Simulation summary

According to r2SCANh, orthorhombic Pb4Lu2O7 (Iba2) has a theoretical band gap of 3.51 eV.
According to HSE06, orthorhombic Mg2CdZn2Se5 (Imm2) has a theoretical band gap of 2.45 eV.